Simulation summary

Within rev-vdW-DF2, OOH adsorbed on Ru(0001) precovered with 3.1 Me-amd per nm² (1.59 nm² cell, Me-amd: N,N'-dimethylacetamidinate) (remark: an adsorbed state may be short-lived) is found to have a shortest adsorbate-to-substrate O–Ru bond distance of 1.94 Å, an internal O-O bond length of the adsorbate of 1.53 Å and a length of the O–H bond in the adsorbed state of 1.00 Å.